DFT results

KGaMo2O8 (P-3m1) / DFT-r2SCAN / bulk modulus K: 42 GPa
C2H5NCl (C2/m) / r2SCAN+D4 / magnetic moment: 0.00 Bohr magnetons per atom
Rb2WCl6 (I4/mmm) / r2SCAN+U+rVV10 / density: 3.85 g/cc / ΔE vs. competing phases: -108 meV/atom
Na2MgI4 (Pnma) / DFT-HSE06 / calculated lowest direct bandgap: 4.74 eV
Ta7W9Mo2 (P-3m1) / DFT-r2SCAN / magnetic moment: 0.00 Bohr magnetons per atom
CaMgCdP2 (P3m1) / DFT-HSE06 / ΔEf: -0.88 eV/atom
EuVO4 (I41/amd) / DFT-r2SCAN / average volume per atom: 13.9 Å³/atom
Rb3Mn5O12 (P-1) / DFT-r2SCAN / density: 4.32 g/cc / cohesion energy: 4.57 eV/atom / DOS at EF: 0.07 per eV per atom
K2PdBr4 (P4/mmm) / HSEsol / magnetic moment: 0.00 Bohr magnetons per atom
RbFePdF6 (I-4) / r2SCAN+U / calculated lowest direct bandgap: 1.68 eV
NiB2O4 (C2/c) / r2SCAN+U / bulk modulus K: 211 GPa
RbMnSbSe3 (Cmc21) / r2SCAN+rVV10 / average volume per atom: 29.0 Å³/atom